DFT results

DFT-HSE06 run on near-interfacial O_i defect in an a-HfO2/a-InGa3Zn2O8 stack, 0.2 Å into the amorphous InGa3Zn2O8 layer from interface #1, charge-0 geometry bonded to 1 Hf + 1 O + 1 Zn, charge--2 geometry bonded to 1 Hf + 1 In + 1 Zn (remark: one site in one model; the glass itself may hold the carrier; includes a wider rearrangement of the stack; the defect moves or rebonds away from this site; not converged with the cell's size; its depth differs with its charge; this method missed its lab check) finished: (0/-2) charge transition level above the VBM of amorphous InGa3Zn2O8 = 1.98 eV, trap depth below the conduction band of amorphous InGa3Zn2O8, 0/-2 transition = 0.88 eV, (0/-2) charge transition level above the VBM of amorphous HfO2 = 1.42 eV, trap depth below the conduction band of amorphous HfO2, 0/-2 transition = 4.13 eV